DFT results

Crystal & Symmetry & Case & Method & Remark & Result \\
\hline
InAlP$_2$ & P-4m2 & Ge atom occupying an In lattice site (Ge$_{\mathrm{In}}$) & HSE & - & distance from the Ge atom to its nearest neighbour, P (charge +1) 2.37 Å; displacement of the Ge atom from the lattice site (charge +1) 0.00 Å; distance from the Ge atom to its nearest neighbour, P (charge 0) 2.44 Å; displacement of the Ge atom from the lattice site (charge 0) 0.01 Å; distance from the Ge atom to its nearest neighbour, P (charge -1) 2.53 Å; displacement of the Ge atom from the lattice site (charge -1) 0.03 Å \\
amorphous In-Ga mixed oxide with a molar In-to-Ga ratio of 1:5 & - & O atom (bonded to 1 In and 2 Ga; 3.05 Å from the defect) at an O vacancy (charge +2; the missing O was bonded to 1 In and 2 Ga; nearest metals Ga at 2.1 Å, Ga at 2.3 Å, In at 2.4 Å, Ga at 3.1 Å and Ga at 3.2 Å) & r²SCAN & not checked against measurements; a learned potential made the glass; includes a lasting rearrangement of the glass; without the cell's charged background, about 0.2 eV higher per unit of positive charge; with the core hole its sign may differ & initial-state O 1s binding-energy shift (relative to its element's mean in the defect-free film) -0.05 eV; initial-state O 1s binding-energy shift (relative to the same atom without the defect) -0.13 eV \\